| compound | system | method | remark | distance from Ag to its nearest atom [Å] |
|---|---|---|---|---|
| an extra Ag atom in amorphous La2Si2O7 | charge +1, mean over cells' lowest sites | DFT-r2SCAN | this method missed its lab check; a learned potential made the glass | 2.14 |
| an extra Ag atom in hydrogenated amorphous carbon (a-C:H) with 36% H | charge +1, mean over cells' lowest sites | DFT-r2SCAN | this method missed its lab check; the glass is a bond-switching model | 2.15 |